Al3Ta-on-Al3Ta(110) thermal ALD (Al-terminated starting surface, TaI5 pulse, then AlI3 pulse, then H2 pulse), doses: 10 Pa for 2 s then 100 Pa for 10 s then 100 Pa for 10 s, with 5 s purges
functional: a mean-field microkinetic model on r2SCAN+rVV10//rev-vdW-DF2 (worse than guessing on published processes)
remark: this model missed its lab check; growth from the precursor alone may be false; no growth of Al3Ta; that may be false, as this functional puts deposition too far uphill
net Al atom uptake per ALD cycle at 100 °C: 0.00 atoms/nm²
net Ta atom uptake per ALD cycle at 100 °C: 0.00 atoms/nm²
net Al atom uptake per ALD cycle at 400 °C: 0.00 atoms/nm²
net Ta atom uptake per ALD cycle at 400 °C: 0.00 atoms/nm²